Computed values

With DFT-PBEsol, we obtain for Hf5C4N(100) (space group C2/m) (9.4 Å thick film) a DOS within ~0.2 eV of EF of 0.452 states/eV per atom.
With rMS-RPBEl, we obtain for CuAg(11-20) (space group R-3m) (5.5 Å thick film) a DOS within ~0.2 eV of EF of 0.354 states/eV per atom.
With DFT-r2SCAN, we obtain for the (001) surface plane of USb (uranium antimonide) (space group Fm-3m) (9.1 Å thick film) a DOS within ~0.2 eV of EF of 1.336 states/eV per atom, a spin polarization around the Fermi energy of 86.45 % and a maximum site-projected spin moment of 2.785 Bohr magnetons.
With MVS, we obtain for a nanosheet of MoTaS3Se (space group Cm) (3L) a DOS within ~0.2 eV of EF of 0.452 states/eV per atom.
Calculations on a (110)-cut slab of OsTaSb (about 13 Å thick, orientation given in the ordered crystal's axes, with bismuth in place of the outermost antimony) with BLYP yield a DOS within ~0.2 eV of EF of 0.244 states/eV per atom.
With DFT (LDA), we obtain for FeLiN(100) (space group Pmn21) (5.7 Å thick film) a DOS within ~0.2 eV of EF of 0.567 states/eV per atom, a spin polarization around the Fermi energy of -67.11 % and a maximum site-projected spin moment of 2.111 Bohr magnetons.
With DFT (LDA), we obtain for InTi2N(11-20) (space group R-3m) (6.1 Å thick film) a DOS within ~0.2 eV of EF of 0.718 states/eV per atom.
With DFT-PBEsol, we obtain for Pd2YGe2 (space group I4/mmm) a DOS within ~0.2 eV of EF of 0.525 states/eV per atom.
Calculations on SnAg3Mg4(11-20) (space group R-3m) (11.8 Å thick film) with DFT-PBEsol yield a DOS within ~0.2 eV of EF of 0.369 states/eV per atom.
With TM, we obtain for a (100)-cut slab of Bi3Pd2Sr2 (about 11 Å thick, orientation given in the ordered crystal's axes, with antimony in place of the outermost bismuth) a DOS within ~0.2 eV of EF of 0.304 states/eV per atom.
Calculations on AlGa3N2As2 (space group Cm) with r2SCAN+SOC yield a DOS within ~0.2 eV of EF of 0.101 states/eV per atom.
Calculations on Zn5Zr4Ca (space group P4/mmm) with DFT-HSE06 yield a DOS within ~0.2 eV of EF of 0.250 states/eV per atom.
Calculations on GaIn2Sb3(001) (space group C2/m) (16.8 Å thick film) with DFT-PBEsol yield a DOS within ~0.2 eV of EF of 0.493 states/eV per atom.
Calculations on FeV3Hf2(10-10) (space group P63/mmc) (13.3 Å thick film) with DFT-PBEsol yield a DOS within ~0.2 eV of EF of 1.042 states/eV per atom.
With r2SCAN+D3(BJ)-ATM, we obtain for Ga4V2Zr(101) (space group I4/mmm) (8.0 Å thick film) a DOS within ~0.2 eV of EF of 0.739 states/eV per atom.
With DFT-HSE06, we obtain for the (11-20) surface of Co2NiAl3 (space group P3m1) (5.4 Å film) a DOS within ~0.2 eV of EF of 0.287 states/eV per atom, a spin polarization around the Fermi energy of 35.96 % and a maximum site-projected spin moment of 2.072 Bohr magnetons.
Calculations on PtPdGe(100) (space group I-4m2) (6.0 Å thick film) with r2SCAN+SOC yield a DOS within ~0.2 eV of EF of 0.290 states/eV per atom.
With v2-sregTM, we obtain for Pt2TiZrSi2(010) (space group Pmc21) (7.4 Å thick film) a DOS within ~0.2 eV of EF of 0.835 states/eV per atom.
Calculations on Al2Rh3Mo(110) (space group P4/mmm) (8.1 Å thick film) with DFT-HSE06 yield a DOS within ~0.2 eV of EF of 0.303 states/eV per atom.
With DFT-r2SCAN, we obtain for the (100) surface of BaPtIn3 (space group P4/nmm) (7.2 Å film) a DOS within ~0.2 eV of EF of 0.663 states/eV per atom.
With r2SCAN+SOC, we obtain for W2Nb5 (space group I4/mmm) a DOS within ~0.2 eV of EF of 0.947 states/eV per atom.
With DFT-PBEsol, we obtain for AlTaB (space group Cmcm) a DOS within ~0.2 eV of EF of 0.344 states/eV per atom.
Calculations on Al2CuNiLa(100) (space group P4/nmm) (6.3 Å thick film) with optB86b-vdW yield a DOS within ~0.2 eV of EF of 0.858 states/eV per atom.
With DFT-PBEsol, we obtain for the (010) surface of Sc2PtPdGa4 (space group Amm2) (8.4 Å film) a DOS within ~0.2 eV of EF of 0.532 states/eV per atom.
With DFT-PBEsol, we obtain for B2 AgSc (space group Pm-3m) a DOS within ~0.2 eV of EF of 0.859 states/eV per atom and a mean Fermi speed of 4.347 10⁵ m/s.
Calculations on a (10-10)-cut slab of Sn2InPd2Au (about 12 Å thick, orientation given in the ordered crystal's axes, with lead in place of the outermost tin) with DFT-PBEsol (remark: doubtful: the cells may differ in a second way, such as a distortion that only some of them made, so their differences needn't come from the stated change) yield a DOS within ~0.2 eV of EF of 0.333 states/eV per atom.
Calculations on SnZnRh (space group F-43m) with OFR2 yield a DOS within ~0.2 eV of EF of 0.508 states/eV per atom and a mean Fermi speed of 8.267 10⁵ m/s.
With DFT-PBEsol, we obtain for AlZnZr2(100) (space group I4/mmm) (8.6 Å thick film) a DOS within ~0.2 eV of EF of 0.894 states/eV per atom.
With DFT-PBEsol, we obtain for a (110)-cut slab of CuRu2NbTa2 (roughly 8 Å in thickness, outermost Ru sites occupied by Co) a DOS within ~0.2 eV of EF of 0.911 states/eV per atom.
With r2SCAN+SOC, we obtain for the (110) surface of La3IrPt (space group C2/m) (8.2 Å film) a DOS within ~0.2 eV of EF of 0.901 states/eV per atom.
With r2SCAN+SOC, we obtain for La4GeSb(100) (space group P21/m) (12.2 Å thick film) a DOS within ~0.2 eV of EF of 0.831 states/eV per atom.
Calculations on a (100)-cut slab of AgPd8Fe2 (about 13 Å thick, orientation given in the ordered crystal's axes, with ruthenium in place of the outermost iron) with OFR2 yield a DOS within ~0.2 eV of EF of 1.117 states/eV per atom, a spin polarization around the Fermi energy of -12.95 % and a maximum site-projected spin moment of 3.283 Bohr magnetons.